DFT results

Calculations on a neutral Ga vacancy (5-fold site) in Ca2CuGa3Al4 (P-4m2) (30-atom cell, from the pure elements) with PET-MAD-S 1.6 (machine-learned potential) yield a formation energy of 1.52 eV.
Calculations on substitutional O on the N site (next to 3 Hf and 3 Zr) in VZr2Hf2N5 (#166) (1 in 20) with DFT (PBEsol) (remark: doubtful: the cells may differ in a second way, such as a distortion that only some of them made, so their differences needn't come from the stated change) yield a substitution energy of -1.41 eV.
Calculations on TaLa2N3O (#71) with MACE-MPA-0 (machine-learned potential) yield a volume of 15.0 Å³/atom.
Calculations on substitutional Pt on the Pd site in Zn3Pd2Sc (#191) (8.33% Pt) with HSE06 hybrid DFT yield a density of states within about 0.4 eV of the Fermi level of 0.448 states/eV per atom.